Calculated properties

Task: estimate the r2SCAN meta-GGA result for the 14 O atoms (those within 4 Å of the defect) at an O vacancy holding one H (charge -1; as H on metal; the missing O was bonded to 1 In, 1 Ga and 2 Zn; nearest metals Zn at 1.7 Å, Zn at 1.8 Å, Ga at 1.8 Å, In at 2.6 Å and Zn at 3.3 Å) in amorphous InGaZnO$_4$ cooled from the melt at 270 K/ps (remark: not checked against measurements; a learned potential made the glass; it may ionize in a larger cell; metals trap two of the electrons, and in HSE06 such forms are almost never as stable as charge +1; without the cell's charged background, about 0.2 eV higher per unit of positive charge).
Answer: average initial-state O 1s core-level binding energy shift relative to the same atoms in the defect-free structure -0.09 eV